r2SCAN+rVV10 run on (2×1) Si0.5Ge0.5(100) with one fluorine atom chemisorbed on each atom of the surface dimers, etch step (*Ge)(*Si)(*SiF)GeF + F2(g) → (*Ge)(*SiF)GeF2 + *SiF (F2 breaking the Ge-Si back bond), Ge bound before reaction to one F (1.75 Å), two Si (2.40 and 2.47 Å) and another Ge (2.44 Å), of which the 2.40 Å bond breaks, 1.22 nm² in-plane cell (remark: not checked against measurements; one random arrangement of the alloy) finished: reaction energy (from the separated reactants to the product) = -6.46 eV
rev-vdW-DF2 run on elementary step cyclo[C(CH2)CCCHCH(O)]* + O* -> cyclo[C(CH)CCCHCH(O)]* + OH* on the Ir(100) surface (remark: not checked against measurements) finished: reaction energy (each species adsorbed separately) = 0.23 eV
r2SCAN+rVV10 run on amorphous hydrogenated silicon carbide (a-SiC:H) containing 42 at.% hydrogen (Si40C44H60 model), reaction Si-C + HCl → Si-Cl + H-C of one molecule with one Si-C bond, averaged over 3 representative bonds (remark: this method missed its lab check on reaction energies; the glass is a bond-switching model; many such bonds gave no path) finished: reaction energy (from the free gas and the empty glass, negative if favourable) = 0.84 eV
r2SCAN+rVV10//rev-vdW-DF2 run on *AlO → *Al + *O on the mixed Al/Ru-terminated RuAl(110) surface (remark: this method puts whole depositions too far uphill; the slab's lower magnetic state isn't used) finished: reaction energy (each species adsorbed separately) = -0.25 eV
optB88-vdW//rev-vdW-DF2 run on bond-breaking step HCOOH* → CHOH* + oxygen adatom on rhodium (211) with a preadsorbed CO density of 9.4 nm⁻², A = 1.07 nm² (remark: not checked against measurements) finished: reaction energy (each species adsorbed separately) = 1.15 eV
RPBE//rev-vdW-DF2 run on cleavage of adsorbed Si3H8 to adsorbed SiH3SiH2 plus adsorbed SiH3 on Si-terminated MnP-type RhSi(011) (b < a < c) precovered to 12.6 Si per nm², A = 1.58 nm² (remark: not checked against measurements; the search may have missed a lower arrangement of the layer) finished: reaction energy (each species adsorbed separately) = -1.01 eV
r2SCAN+rVV10 run on (101) face of α-cristobalite (SiO2) bearing 4.9 single silanols (≡Si–OH) per square nanometre, reaction O-AlMe(OiPr)* + NH3 → O-AlMe(NH2)* + iPrOH (co-reactant's ligand exchange; following O-H* + AlMe2(OiPr) → O-AlMe(OiPr)* + CH4; the grafted Al is bonded to one O and one OH of the surface), simulation cell of area 1.63 nm² (remark: not checked against measurements) finished: reaction energy (from the separated reactants to the separated products, at the best site found) = 0.82 eV, reaction energy (from the separated reactants to the adsorbed products, before desorption) = -0.25 eV
r2SCAN+rVV10//rev-vdW-DF2 run on the reaction CH2CCH* → CHCCH* + H* on Mo/Si-terminated tetragonal MoSi2(110) (remark: not checked against measurements) finished: reaction energy (each species adsorbed separately) = 0.34 eV
r2SCAN+rVV10 run on vitreous WO3, reaction W-O + HCl → W-Cl + H-O of one molecule with one W-O bond, averaged over 3 representative bonds (remark: this method missed its lab check on reaction energies; a learned potential made the glass; its cells are open ones, with large voids; the search is unsure in glasses with a metal; at some sites the attacked bond doesn't fully break) finished: reaction energy (from the free gas and the empty glass, negative if favourable) = -0.13 eV
RPBE//rev-vdW-DF2 run on CH3CHCH(ads) → CH3CCH(ads) + H(ads) on Al/Cu-terminated θ-CuAl2(101) (remark: not checked against measurements) finished: reaction energy (each species adsorbed separately) = 0.31 eV
optB88-vdW//rev-vdW-DF2 run on reaction Ni(CH2CHCH2)* + H* → Ni* + CH3CHCH2* on Ni(111) (remark: this method puts whole depositions too far uphill) finished: reaction energy (each species adsorbed separately) = 0.38 eV
rev-vdW-DF2 run on reaction Al(iPr-amd)I* → Al(iPr-amd)* + I* on Al-terminated Ni2Al3(10-11), iPr-amd: N,N'-diisopropylacetamidinate (remark: this method puts whole depositions too far uphill) finished: reaction energy (each species adsorbed separately) = -0.02 eV